HfSiO₄ (amorphous), reaction Hf-O + NH3 → Hf-NH2 + H-O of one molecule with one Hf-O bond, averaged over 3 representative bonds by PBE0-D3(BJ) on r2SCAN+rVV10 geometries (remark: barely checked against measurements; a learned potential made the glass; probably about 0.2 eV too low, to judge by coupled cluster on molecules; the search is unsure in glasses with a metal; at some sites the attacked bond doesn't fully break) => ΔE‡ (relative to the separated gas molecule and glass) 1.38 eV
amorphous HfO2 with 6.7 OH per nm², reaction O-H* + Hf(NMe2)4 → O-Hf(NMe2)3* + HNMe2 (Hf(NMe2)4 = tetrakis(dimethylamido)hafnium) at a full inhibitor layer of iodoethane (bound by EtI → C2H5* + I*; 1.7 per nm²), 1.19 nm² cell by ωB97M-V//r2SCAN+rVV10 (remark: not checked against measurements; one patch of a glass that a learned potential made; other bonds change too) => ΔE‡ relative to the separated reactants -1.83 eV, transition-state destabilization by the inhibitor (positive if raised), inhibited minus uninhibited surface at their respective best sites 0.30 eV, energy change of reaction from isolated reactants to adsorbed products -2.63 eV, ΔEr for non-interacting reactants going to non-interacting products -1.41 eV
Cu(111) (clean surface), reaction Ru(EtCp)2 → C14H17Ru* + H* (by C-H scission; Ru(EtCp)2 = bis(ethylcyclopentadienyl)ruthenium) at a full inhibitor layer of methanethiol (bound by MeSH → CH3S* + ½ H2; 6.1 per nm²), less one molecule per cell,, simulation cell cross-section 1.48 nm² by optB88-vdW//r2SCAN+rVV10 (remark: not checked against measurements; an unconfirmed saddle; the inhibitors move aside, over an unknown barrier) => ΔE‡ relative to the separated reactants 1.14 eV, surface reaction barrier starting from the adsorbed state 2.13 eV, transition-state destabilization by the inhibitor (positive if raised), inhibited minus uninhibited surface at their respective best sites 0.97 eV
Ru(0001) (clean surface), reaction [C6H13S]* + Ru(tmm)(CO)3 → [C6H13S]Ru(tmm)(CO)2* + CO (Ru(tmm)(CO)3 = tricarbonyl(trimethylenemethane)ruthenium) at a full inhibitor layer of hexanethiol (bound by HexSH → C6H13S* + ½ H2; 5.7 per nm²), less one molecule per cell,, simulation cell cross-section 1.57 nm² by rev-vdW-DF2//r2SCAN+rVV10 (remark: not checked against measurements; from a constrained structure, not a true saddle) => ΔE‡ relative to the separated reactants 2.22 eV, surface reaction barrier starting from the adsorbed state 2.72 eV
β-Si₃N₄(0001) slab carrying 6.0 OH and 6.0 NH surface groups per nm², reaction O-H* + Ru(EtCp)2 → O-Ru(EtCp)* + EtCpH (Ru(EtCp)2 = bis(ethylcyclopentadienyl)ruthenium) at a full inhibitor layer of (dimethylamino)trimethylsilane (bound by SiMe3(NMe2) + H* → SiC3H9* + C2H7N; 2.0 per nm²), less one molecule per cell,, simulation cell cross-section 1.50 nm² by optB88-vdW//r2SCAN+rVV10 (remark: not checked against measurements; from a constrained structure, not a true saddle; the slab has a lower form) => ΔE‡ relative to the separated reactants -0.15 eV, surface reaction barrier starting from the adsorbed state 1.24 eV, transition-state destabilization by the inhibitor (positive if raised), inhibited minus uninhibited surface at their respective best sites -0.67 eV
W(110) (clean surface), reaction [C2H5O]* + Hf(NMe2)4 → NMe2* + [C2H5O]Hf(NMe2)3 (Hf(NMe2)4 = tetrakis(dimethylamido)hafnium) at a full inhibitor layer of ethanol (bound by EtOH → C2H5O* + ½ H2; 6.7 per nm²), simulation cell cross-section 1.48 nm² by optB88-vdW//r2SCAN+rVV10 (remark: not checked against measurements; an inhibitor lifts off the surface, over an unknown barrier; an unconfirmed saddle) => ΔE‡ relative to the separated reactants 1.66 eV, surface reaction barrier starting from the adsorbed state 2.58 eV
a-SiO₂ (4.1 OH/nm²), reaction O-[C4H12NSi]* + Ru(EtCp)(dmpd) → O-Ru(EtCp)* + [C4H12NSi]dmpd (Ru(EtCp)(dmpd) = (2,4-dimethylpentadienyl)(ethylcyclopentadienyl)ruthenium) at a full inhibitor layer of bis(dimethylamino)dimethylsilane (bound by SiMe2(NMe2)2 + H* → SiC4H12N* + C2H7N; 2.1 per nm²), less one molecule per cell,, simulation cell cross-section 1.45 nm² by optB88-vdW//r2SCAN+rVV10 (remark: not checked against measurements; from a constrained structure, not a true saddle; one patch of a glass that a learned potential made; the reference layer relaxed to a lower form; the slab has a lower form) => ΔE‡ relative to the separated reactants 2.54 eV, surface reaction barrier starting from the adsorbed state 3.73 eV
a-Al₂O₃ (7.2 OH/nm²), reaction O-H* + InMe3 → O-InMe2* + CH4 (InMe3 = trimethylindium), simulation cell cross-section 1.11 nm² by optB88-vdW//r2SCAN+rVV10 (remark: r2SCAN+rVV10 missed its lab check on barriers; one patch of a glass that a learned potential made; the slab has a lower form) => ΔE‡ relative to the separated reactants -0.88 eV
Mo(110) (clean surface), reaction [C6H17N2Si]* + Mo(CO)6 → [C6H17N2Si]Mo(CO)5* + CO at a full inhibitor layer of bis(dimethylamino)dimethylsilane (bound by SiMe2(NMe2)2 → SiC6H17N2* + ½ H2; 2.0 per nm²), simulation cell cross-section 1.54 nm² by r2SCAN+rVV10 (remark: not checked against measurements; an unconfirmed saddle; other bonds change too) => ΔE‡ relative to the separated reactants 1.56 eV, surface reaction barrier starting from the adsorbed state 2.08 eV
clean TiN(100), reaction MoO2Br2 → MoO2Br* + Br* at a full inhibitor layer of acetylacetone (enol) (bound by Hacac → C5H7O2* + ½ H2; 3.4 per nm²), less one molecule per cell,, simulation cell cross-section 1.78 nm² by r2SCAN+rVV10 (remark: not checked against measurements; from a constrained structure, not a true saddle; the top may be a constrained point on the way into the layer) => ΔE‡ relative to the separated reactants -1.19 eV, transition-state destabilization by the inhibitor (positive if raised), inhibited minus uninhibited surface at their respective best sites 3.00 eV
amorphous Ta2O5, reaction Ta-O + H2O → Ta-OH + H-O of one molecule with one Ta-O bond, at one 1.85 Å bond picked for a low transition state, with the attacked Ta bonded to 5 O, and the leaving O to 2 Ta at an angle of 134° to the bond by r2SCAN on r2SCAN+rVV10 geometries (remark: barely checked against measurements; a learned potential made the glass; other bonds change too; probably about 0.2 eV too low, to judge by coupled cluster on molecules; the search is unsure in glasses with a metal; the attacked bond doesn't fully break; a higher saddle may lie on the way) => ΔE‡ (relative to the separated gas molecule and glass) -0.09 eV, Ea (from the molecule's lowest state next to the bond) 0.70 eV
amorphous organosilica (SiCOH) with a quarter of its siloxane linkages replaced by Si-CH₂-Si (represented by Si₃₂C₁₆O₄₈H₃₂), reaction Si-O + NH3 → Si-NH2 + H-O of one molecule with one Si-O bond, for one representative 1.62 Å Si–O bond, attacked Si coordinated by 4 O, leaving O by 2 Si, Si–O–Si angle 136° by PBE0-D3(BJ) on r2SCAN+rVV10 geometries (remark: barely checked against measurements; the glass is a bond-switching model; probably about 0.2 eV too low, to judge by coupled cluster on molecules) => ΔE‡ (relative to the separated gas molecule and glass) 2.09 eV, Ea (from the molecule's lowest state next to the bond) 2.24 eV